Calculated properties

crystal & space group & system & experiment & method & remark & result \\
\hline
FeCoPd2P2 & P-4m2 & Sb substituting for P, 1 in 8 & - & HSE12s & - & near-Fermi-level density of states (DOS, window half-width ≈ 0.4 eV) 0.318 states/eV per atom \\
rhombohedral SrAu₄CuGa₂ & R3̄m & Li atom occupying a Cu lattice site, sublattice concentration 1/4 & - & PBEsol & - & substitutional energy -1.21 eV \\
montroydite (mercuric oxide) & Pnma & - & band gap 1.9 eV (montroydite) & LDA & - & calculated bandgap energy 1.00 eV \\
trigonal YSc₂ & P3̄m1 & Zr atom occupying an Y lattice site, sublattice concentration 1/9 & - & r2SCAN & - & substitutional energy 0.00 eV \\
tetragonal Ca₂Ru₃CoGe₄ & P4̄m2 & neutral antisite Co on the Ru sublattice (site 2 of 3), 30 atoms per supercell, pure elements as reference & - & r2SCAN & - & ΔEf 0.32 eV \\
hexagonal Pd₆Sn₂Te & P6̄2m & neutral Sn vacancy, 27-atom host supercell & - & r2SCAN-L & - & near-Fermi-level density of states (DOS, window half-width ≈ 0.4 eV) 0.340 states/eV per atom \\
trigonal SrPb₂Te₃(112̄0) surface & P3̄m1 & d_slab = 11.5 Å & - & HISS & doubtful: it includes the strain energy of another functional's geometry & surface energy 0.46 J/m2 \\
cubic GaAl₆BN₈ & F4̄3m & neutral antisite B on the N sublattice (next to 1 B), 32-atom host supercell & - & GW (G₀W₀@r2SCAN) & - & calculated largest eigenvalue gap in the neighborhood of the Fermi level 1.425 eV; calculated energy separation between the highest filled and lowest empty states 1.425 eV \\
Ti2GeO6 & P42/mnm & - & - & HISS & - & calculated direct band gap 3.810 eV \\
triclinic Ta₂TiPt₂Se₁₀ & P1 & - & - & OFR2 & - & near-Fermi-level density of states (DOS, window half-width ≈ 0.4 eV) 0.343 states/eV per atom \\
beta2-Na₂ThF₆ & - & Cl atom occupying a F lattice site (3-fold site), sublattice concentration 1/18 & - & r2SCAN+D3(BJ)-ATM & - & substitutional energy 2.23 eV \\
scheelite-type calcium molybdate & I4₁/a & Pd atom occupying a Ca lattice site, sublattice concentration 1/4 & - & r2SCAN+rVV10 & - & substitutional energy 8.40 eV \\
hexagonal V₂RhC & P6₃/mmc & - & - & PBEsol & - & lowest optical-branch frequency at the BZ center (negative for an imaginary mode) 76.61 cm-1 \\
orthorhombic InAlO₃ & Cmc2₁ & - & - & r2SCAN & - & reciprocal of the direction-averaged inverse hole effective mass 1.743 m_0 \\
PtCu & I41/amd & neutral Cu vacancy, 32-atom cell & - & HISS & - & near-Fermi-level density of states (DOS, window half-width ≈ 0.4 eV) 0.451 states/eV per atom \\
hexagonal Gd₃CoAlS₇ & P6₃ & - & - & HSE06 & - & calculated largest eigenvalue gap in the neighborhood of the Fermi level 1.492 eV; calculated energy separation between the highest filled and lowest empty states 0.152 eV; largest single-site spin moment (m_max) 7.025 μ_B \\
V2GaC & P63/mmc & (10-10) surface, 12.6 Å film & - & HSE06 & - & near-Fermi-level density of states (DOS, window half-width ≈ 0.2 eV) 0.477 states/eV per atom \\
Ti2Al2Hf2C5 & R-3m & neutral Hf-on-Al antisite, 33-atom cell, from the pure elements & - & vdW-DF & doubtful: it includes the strain energy of another functional's geometry & ΔEf 0.89 eV \\
cubic manganese (Mn) & I4̄3m & substitutional Cu (site 1 of 4), sublattice concentration 1/29 & - & r2SCAN & doubtful & substitutional energy 1.06 eV \\
monoclinic Ba₃Zn₄Ge₂(010) surface & C2/m & d_slab = 8.8 Å & - & r2SCAN+SOC & - & electron work function 2.60 eV \\
tetragonal Co₃Al₂Si(110) surface & P4/mmm & d_slab = 3.9 Å & - & PBEsol & doubtful & spin polarisation near the Fermi level -24.50 % \\
triclinic Ag₃Zn₄Al₄ & P1̄ & neutral antisite Zn on the Al sublattice (next to 4 Ag, 3 Al and 5 Zn), 33-atom host supercell & - & r2SCAN+rVV10 & - & near-Fermi-level density of states (DOS, window half-width ≈ 0.4 eV) 0.290 states/eV per atom \\
Sc6Ga2N & Fm-3m & Hg substituting for Ga, 1 in 8 & - & AM05 & - & near-Fermi-level density of states (DOS, window half-width ≈ 0.4 eV) 0.838 states/eV per atom \\
La3RhPt2In3 & P-62m & (10-10) surface, 19.9 Å film & - & HSE06 & - & calculated bandgap energy 0.00 eV \\